First-principles data

CaLa4N4 (#87) was studied in r2SCAN meta-GGA, where its permittivity at 633 nm (ε1) equals 5.2 and its permittivity at 633 nm (ε2) equals 2.5.

Within GW (G0W0 from r2SCAN), Rb3NaW2O8 (#164) is found to have a calculated least direct gap of 7.68 eV, a quasiparticle weight at valence top of 0.78, a quasiparticle weight at conduction bottom of 0.87, a calculated band gap with spin-orbit coupling of 7.64 eV and a calculated least direct gap with spin-orbit coupling of 7.65 eV.

La2YZnS5 (#36) was studied in r2SCAN meta-GGA, where its states at the Fermi level per eV per atom of its element (La 5d) equals 0.37, its states at the Fermi level per eV per atom of its element (La 4f) equals 0.15, its states at the Fermi level per eV per atom of its element (Y 4d) equals 0.30, its states at the Fermi level per eV per atom of its element (Zn 3d) equals 0.001 and its states at the Fermi level per eV per atom of its element (S 3p) equals 0.023.

Ni2Pd4Zn (#12) was studied in r2SCAN meta-GGA, where its mean Bader charge (Ni) equals 0.26 e, its mean Bader charge (Pd) equals -0.26 e and its mean Bader charge (Zn) equals 0.53 e.

Within r2SCAN+rVV10, C11H16Ag4I4N4 (#13) is found to have an electrons per atom (filled shells, H 1s) of 0.7, a band centre from the valence band top (filled shells, H 1s) of -5.85 eV, an electrons per atom (filled shells, I 5p) of 5.5 and a band centre from the valence band top (filled shells, I 5p) of -1.96 eV.

Within r2SCAN+rVV10, vendidaite (Al2(SO4)(OH)3Cl·6H2O) is found to have a formation energy of -1.51 eV per atom.

Within r2SCAN meta-GGA, Na3Sr7Pt2 (#65) is found to have an interband ε2 (3 eV) of 2.3 and an interband ε2 (5 eV) of 1.4.

Within r2SCAN+rVV10, SrBi2SnS6 (#146) is found to have a volume of 26.4 Å³ per atom.